PBEsol predicts that NaMn3O6 (space group C2/m) has a bulk modulus B_0 of 68 GPa.
r2SCAN predicts that BaCaO2 (space group P4/mmm) has a bulk modulus B_0 of 89 GPa.
EAM (force field) predicts that Ta6W5Mo (space group Immm) has a bulk modulus B_0 of 238 GPa.
PET-OMat-S (machine-learned potential) predicts that ordered CaRu₂BSn₁.₅Si₀.₅ (space group I4mm) has a bulk modulus B_0 of 111 GPa.
MACE-MPA-0 (machine-learned potential) predicts that Al₅V (space group P6₃22) has a bulk modulus B_0 of 105 GPa.
PBEsol gives MgLaPdAg (space group R3m) a bulk modulus B_0 of 67 GPa.
PBEsol predicts that Co₃NbC₄ (space group Pm-3m) has a bulk modulus B_0 of 307 GPa.
PBEsol predicts that Sc6CuAuAl4 (space group I4/mmm) has a bulk modulus B_0 of 89 GPa.
PBEsol predicts that ordered K₀.₅Na₀.₅TlCl₄ (space group I-4) has a bulk modulus B_0 of 15 GPa.
MACE-MPA-0 (machine-learned potential) gives TaNb3Ni2Si4 (space group Cm) a bulk modulus B_0 of 221 GPa.
SevenNet-0 (machine-learned potential) gives Hf3MnN (space group Cmcm) (remark: doubtful: it relaxed to a cell whose proportions differ from the given one's by over 8%) a bulk modulus B_0 of 124 GPa.
PET-OMat-S (machine-learned potential) predicts that VZnO₃ (space group P-1) has a bulk modulus B_0 of 67 GPa.
EAM (force field) gives Co3NiCu6 (space group C2) a bulk modulus B_0 of 131 GPa.
SevenNet-l3i5 (machine-learned potential) gives La3SeO3 (space group R-3) a bulk modulus B_0 of 77 GPa.
PBEsol gives ordered BaSe₁.₅S₀.₅ (space group P1) a bulk modulus B_0 of 37 GPa.
PET-MAD-S 1.6 (machine-learned potential) gives Ca2Pd9Sb4 (space group P-3m1) a bulk modulus B_0 of 97 GPa.